First-principles data

| crystal | system | method | remark | reaction energy of the conversion [eV] |
|---|---|---|---|---|
| bare α-Fe2O3(01-12) | reaction Fe* + SiF4(g) → [1 Si in Fe's place, with 1 F adsorbed]* + FeF3(g) at a top Fe atom (originally bonded to 5 O), 1.35 nm² cell | r2SCAN+rVV10 | not checked against measurements; a state may be metastable | 2.43 |
| clean (111) surface of bixbyite Y2O3 | reaction Y* + Al(C2H5)3(g) → [1 Al in Y's place]* + Y(C2H5)3(g) at a top Y atom (originally bonded to 5 O), simulation cell with a 1.94 nm² cross-section parallel to the surface | HSE06-D3(BJ)//r2SCAN+rVV10 | not checked against measurements | 3.33 |
| clean (111) surface of bixbyite Sc2O3 | reaction Sc* + BCl3(g) → [1 B in Sc's place]* + ScCl3(g) at a top Sc atom (originally bonded to 5 O), simulation cell with a 1.67 nm² cross-section parallel to the surface | r2SCAN+rVV10 | not checked against measurements | 1.35 |
| clean SnO2(110) (rutile) | reaction Sn* + SiBr4(g) → [1 Si in Sn's place]* + SnBr4(g) at a top Sn atom (originally bonded to 5 O), simulation cell with a 1.29 nm² cross-section parallel to the surface | rev-vdW-DF2//r2SCAN+rVV10 | not checked against measurements; sensitive to the slab's thickness | -1.75 |